| crystal | symmetry | case | theory | remark | result |
|---|---|---|---|---|---|
| clean monoclinic HfO$_{2}$(-111) surface | - | C atom (bonded to 3 H and Al) of intact adsorbed AlMe2(OiPr), coverage 0.76 per nm² | HSE06 ΔSCF on r²SCAN+rVV10 geometries | not checked against measurements | core-level C 1s binding-energy shift (relative to C bonded to 3 H and Al in gaseous AlMe2(OiPr), 1.95 Å from its heavy neighbour) -1.12 eV |
| α-cristobalite SiO$_{2}$(101) slab with single (Q3) silanols at a coverage of 4.9 nm⁻² | - | C atom (in C12H14O3Y; bonded to H, O, 2 C and Y) of the adsorbed product of the step O-Y(MeCp)2* + O3 → O-Y(MeCp)(MeCpO3)* (earlier: Y(MeCp)3 binds at O-H and loses MeCp as MeCpH), coverage 0.61 per nm² | PBEsol ΔSCF on r²SCAN+rVV10 geometries | not checked against measurements; the product may have lower forms | core-level C 1s binding-energy shift (relative to C bonded to H, 2 C and Y in gaseous Y(MeCp)3, C-C 1.41 Å, C-Y 2.72 Å) 2.17 eV |
| amorphous Al2O3 with 7.2 OH per nm² | - | C atom (bonded to 3 H and N; one of 8 alike) of intact adsorbed Zr(NMe2)4, coverage 0.45 per nm² | PBEsol ΔSCF on r²SCAN+rVV10 geometries | not checked against measurements; one small patch, and a learned potential made the glass; the surface is metastable, as it has a lower form; at best metastable, as a reacted form is lower | C 1s core-level binding-energy shift relative to C bonded to 3 H and N in gaseous Zr(NMe2)4, averaged over 8 such atoms -0.45 eV |
| bare Ru(0001) | - | C atom (in C14H18Ru; bonded to 3 C) of reacted Ru(EtCp)2 (rearranged), coverage 0.99 per nm² | r²SCAN ΔSCF on r²SCAN+rVV10 geometries | not checked against measurements; other products may be lower | core-level C 1s binding-energy shift (relative to C bonded to 3 C and Ru in gaseous Ru(EtCp)2, after adding the adsorbate-free surface's work function) -0.80 eV; initial-state part of the C 1s shift (relative to C bonded to 3 C and Ru in gaseous Ru(EtCp)2, after adding the adsorbate-free surface's work function) 2.02 eV; final-state (screening) part of the C 1s shift (relative to C bonded to 3 C and Ru in gaseous Ru(EtCp)2, after adding the adsorbate-free surface's work function) -2.82 eV |
| bare C54-phase TiSi$_{2}$(001) | - | C atom (bonded to 3 H and C, and to Ti of the surface; one of 2 alike) of intact adsorbed Ti(OiPr)4, coverage 0.64 per nm² | PBEsol ΔSCF on r²SCAN+rVV10 geometries | not checked against measurements; the thin slab distorts; the surface is metastable, as it has a lower form | core-level C 1s binding-energy shift (relative to C bonded to 3 H and C in gaseous Ti(OiPr)4, after adding the adsorbate-free surface's work function) -1.29 eV |
| 4H-SiC | - | Co$_{\mathrm{i}}$, 4H polytype, charge -1, atom: C with 4 Si at 1.87 to 1.89 Å, 4.8 Å from the defect | HSE06 ΔSCF on r²SCAN geometries | such values missed their lab check | C 1s binding energy shift with respect to the corresponding site in the pristine bulk -0.38 eV; C 1s XPS chemical shift vs. the mean of all carbon sites in the defect-free crystal -0.35 eV |
| bare GaN(10-10) | - | C atom (bonded to 3 H and Pt; C-Pt 2.07 Å) of intact adsorbed Pt(MeCp)Me3, coverage 1.01 per nm² | r²SCAN ΔSCF on r²SCAN+rVV10 geometries | not checked against measurements; partly dissociated, with a bond stretched by over 18%; at best metastable, as a reacted form is lower | core-level C 1s binding-energy shift (relative to C bonded to 3 H and Pt in gaseous Pt(MeCp)Me3) 0.06 eV; initial-state part of the C 1s shift (relative to C bonded to 3 H and Pt in gaseous Pt(MeCp)Me3) 1.63 eV; final-state (screening) part of the C 1s shift (relative to C bonded to 3 H and Pt in gaseous Pt(MeCp)Me3) -1.57 eV |
| hydroxylated (0001) surface of wurtzite ZnO with 5.6 bridging OH groups per nm² | - | C atom (bonded to 3 H and C; one of 2 alike) of intact adsorbed ZnEt2, coverage 0.92 per nm² | HSE06 ΔSCF on r²SCAN+rVV10 geometries | not checked against measurements; the slab has an unscreened polarization field; at best metastable, as a reacted form is lower; a bond of the surface opens | C 1s binding energy shift vs. C bonded to 3 H and C in gas-phase DEZ -2.13 eV |
| bare bixbyite In2O3(111) | - | C atom (bonded to 3 H and N; one of 8 alike) of intact adsorbed Hf(NMe2)4, coverage 0.56 per nm² | r²SCAN ΔSCF on r²SCAN+rVV10 geometries | not checked against measurements | C 1s CLS referenced to C bonded to 3 H and N in free Hf(NMe2)4, average of 8 like atoms -0.07 eV; initial-state term of the C 1s BE shift, ref. C bonded to 3 H and N in gaseous Hf(NMe2)4 (average of 8 such atoms) 1.05 eV; ΔE$_{FS}$ for C 1s relative to C bonded to 3 H and N in gaseous Hf(NMe2)4, mean of 8 such atoms -1.12 eV |
| amorphous Ta2O5 with 4.7 OH per nm² | - | C atom (in C6H16HfN2; bonded to 3 H and N; one of 2 alike) of the adsorbed product of the step O-H* + O-Hf(NEtMe)3* → (O)2Hf(NEtMe)2* + HNEtMe (earlier: Hf(NEtMe)4 binds at O-H and loses NEtMe as HNEtMe), coverage 0.79 per nm² | r²SCAN ΔSCF on r²SCAN+rVV10 geometries | not checked against measurements; one small patch, and a learned potential made the glass; the surface is metastable, as it has a lower form; the product may have lower forms | core-level C 1s binding-energy shift relative to C bonded to 3 H and N in gaseous Hf(NEtMe)4, a mean over 4 such atoms -0.44 eV; initial-state C 1s chemical shift relative to C bonded to 3 H and N in gaseous Hf(NEtMe)4, averaged over 4 such sites 0.18 eV; screening contribution to the C 1s CLS relative to gas-phase TEMAHf (C bonded to 3 H and N, averaged over 4 such atoms) -0.62 eV |
| monoclinic ZrO$_{2}$ | P2$_{1}$/c | nearest-neighbor C$_{\mathrm{O}}$–Ti$_{\mathrm{Zr}}$ pair, charge +2, on the O site with 3 Zr at 2.05 to 2.16 Å, atom: C with 2 O at 1.47 to 1.49 Å, 1 Ti at 1.98 Å and 2 Zr at 2.43 to 2.79 Å, part of the defect | HSE06 ΔSCF on r²SCAN geometries | such values missed their lab check | ΔE$_{B}$(C 1s) relative to C_i (q = +4) -6.61 eV |
| bare Ge(100), with buckled dimers (p(2×2)) | - | C atom (bonded to 3 F and C; one of 2 alike) of intact adsorbed hexafluoroacetylacetone (enol), coverage 0.78 per nm² | r²SCAN ΔSCF on r²SCAN+rVV10 geometries | not checked against measurements; less sure, as electrons probably drifted into a level that the hole pulls down | core-level C 1s binding-energy shift relative to C bonded to 3 F and C in gaseous Hhfac, a mean over 2 such atoms -2.43 eV; final-state (screening) part of the C 1s shift (relative to C bonded to 3 F and C in gaseous Hhfac, a mean over 2 such atoms) -1.74 eV |